Simulation summary

r²SCAN on HSE06 geometries gives a C–H defect pair (C_Si–Hᵢ) in 4H-SiC (4H polytype, charge 0, spin 1/2, on the hexagonal site of Si, about Cs symmetry, nucleus: C with 4 Si at 1.88 to 1.89 Å, 4.35 Å from the atom with the most spin, mean of 2 alike) a N↑ − N↓ in the atom's Voronoi cell of 0.018 electrons.

PBEsol on HSE06 geometries gives a germanium–silicon divacancy (V_Ge–V_Si) in zinc-blende SiGe (an ordered alloy, charge -3, spin 1/2, about C1 symmetry, nucleus: Ge with 3 Si at 2.42 to 2.44 Å, with the most spin) (remark: sensitive to the k-mesh) a N↑ − N↓ in the atom's Voronoi cell of 0.144 electrons.

HSE06 hybrid DFT predicts that Ag on Si's site in diamond cubic Si in Fd-3m (charge -2, spin 1/2, about C1 symmetry, nucleus: Si with 4 Si at 2.36 to 2.37 Å, 7.64 Å from the atom with the most spin) has a N↑ − N↓ in the atom's Voronoi cell of 0.029 electrons, a net s-electron spin within the atom's projector augmented-wave sphere of 0.003 electrons, a Np↑ − Np↓ in the atom's PAW sphere of 0.010 electrons and a d contribution to the site's PAW-sphere spin magnetisation of 0.001 electrons.

DD-PBE0 on HSE06 geometries gives a C–N defect pair (C_O–N_O) in monoclinic HfO₂ in P2₁/c (charge 0, spin 1/2, on the O site with 4 Hf at a mean 2.20 Å and the O site with 3 Hf at a mean 2.08 Å, about C1 symmetry, nucleus: Hf with 6 O at 2.02 to 2.36 Å and 1 C at 2.31 Å, 2.31 Å from the atom with the most spin) (remark: this charge is never the stable one) a N↑ − N↓ in the atom's Voronoi cell of 0.035 electrons.

r²SCAN on HSE06 geometries predicts that a vacancy–H defect pair (V_N–Hᵢ) in Si₂N₂O in Cmc2₁ (charge -1, spin 1/2, about C1 symmetry, nucleus: Si with 1 O at 1.68 Å, 2 N at 1.78 to 1.80 Å and 1 Si at 2.52 Å, 2.69 Å from the atom with the most spin) (remark: this charge is never the stable one) has a N↑ − N↓ in the atom's Voronoi cell of 0.178 electrons.

r²SCAN on HSE06 geometries gives a Si–H defect pair (Si_N–Hᵢ) in β-Si₃N₄ in P6₃/m (charge +1, spin 1/2, on the N site with 3 Si at a mean 1.74 Å, about Cs symmetry, nucleus: Si with 1 H at 1.47 Å and 3 Si at 2.19 to 2.36 Å, part of the defect and with the most spin) (remark: this charge is never the stable one) a N↑ − N↓ in the atom's Voronoi cell of 0.374 electrons.

PBEsol on HSE06 geometries predicts that a Zr–vacancy defect pair (Zr_Si–V_Si) in α-quartz SiO₂ in P3₂21 (charge -1, spin 1/2, about C1 symmetry, nucleus: Si with 4 O at 1.61 Å, 3.26 Å from the atom with the most spin) has a N↑ − N↓ in the atom's Voronoi cell of 0.000 electrons.

PBEsol on HSE06 geometries gives F on O's site in rutile TiO2 in P42/mnm (charge 0, spin 1/2, about Cs symmetry, nucleus: F with 3 Ti at 2.08 to 2.14 Å, part of the defect, 2.08 Å from the atom with the most spin) a N↑ − N↓ in the atom's Voronoi cell of 0.010 electrons.